DFT results

antipolar Pbca polymorph of Hf0.5Zr0.5O2 containing 12.5% niobium in its cation sublattice and 6.25% nitrogen in its anion sublattice, stress-free, one quasi-random Hf14Zr14Nb4O60N4 cell by DFT (r2SCAN) (remark: not checked against measurements) → min(a_pc, b_pc, c_pc) 5.006 Å, intermediate pseudo-cubic cell parameter 5.073 Å, longest cell edge in the pseudocubic setting 5.236 Å
tetragonal (P42/nmc) Hf0.5Zr0.5O2 with Al on 12.5% of the cation sites and W on 6.25% of the cation sites, stress-free, one quasi-random Hf13Zr13Al4W2O64 cell by DFT (r2SCAN) (remark: not checked against measurements; the tetragonal cell is distorted, and is tetragonal only on average) → min(a_pc, b_pc, c_pc) 5.034 Å, intermediate pseudo-cubic cell parameter 5.049 Å, longest cell edge in the pseudocubic setting 5.242 Å
vacancy-compensated Ca-doped HfO2 (monoclinic, P21/c) with 3.12% Ca on cation sites and 1.56% vacancies on O sites, stress-free, one quasi-random Hf31CaO63 cell by hybrid DFT (HSE06) (remark: not checked against measurements) → min(a_pc, b_pc, c_pc) 5.137 Å, intermediate pseudo-cubic cell parameter 5.180 Å, longest cell edge in the pseudocubic setting 5.310 Å
vacancy-compensated Sr-doped HfO2 (monoclinic, P21/c) with 3.12% Sr on cation sites and 1.56% vacancies on O sites, stress-free, one quasi-random Hf31SrO63 cell by DFT (LDA) (remark: not checked against measurements) → min(a_pc, b_pc, c_pc) 5.060 Å, intermediate pseudo-cubic cell parameter 5.155 Å, longest cell edge in the pseudocubic setting 5.227 Å
P21/c HfO2 with 18.8% of the cations replaced by Ti, stress-free, one quasi-random Hf26Ti6O64 cell by DFT (LDA) (remark: not checked against measurements) → min(a_pc, b_pc, c_pc) 4.994 Å, intermediate pseudo-cubic cell parameter 5.089 Å, longest cell edge in the pseudocubic setting 5.180 Å
La-doped tetragonal (P42/nmc) HfO2 with La on 6.25% of cation sites and compensating vacancies on 1.56% of O sites, clamped to the polar phase's (001) plane at -3% biaxial strain, in its own lowest orientation, one quasi-random Hf30La2O63 cell by DFT (LDA) (remark: not checked against measurements; the tetragonal cell is distorted, and is tetragonal only on average) → min(a_pc, b_pc, c_pc) 4.853 Å, intermediate pseudo-cubic cell parameter 5.055 Å, longest cell edge in the pseudocubic setting 5.159 Å
lanthanum–silicon co-doped tetragonal HfO2 (P42/nmc), on 6.25% and 3.12% of cation sites respectively, with 1.56% of O sites vacant as compensation, stress-free, one quasi-random Hf29La2SiO63 cell by hybrid DFT (HSE06) (remark: not checked against measurements; the tetragonal cell is distorted, and is tetragonal only on average) → min(a_pc, b_pc, c_pc) 5.107 Å, intermediate pseudo-cubic cell parameter 5.127 Å, longest cell edge in the pseudocubic setting 5.199 Å
vacancy-compensated Sr-doped ZrO2 (monoclinic, P21/c) with 3.12% Sr on cation sites and 1.56% vacancies on O sites, clamped to the polar phase's (001) plane at +3% biaxial strain, in its own lowest orientation, one quasi-random Zr31SrO63 cell by DFT (r2SCAN) (remark: not checked against measurements) → min(a_pc, b_pc, c_pc) 5.142 Å, intermediate pseudo-cubic cell parameter 5.230 Å, longest cell edge in the pseudocubic setting 5.456 Å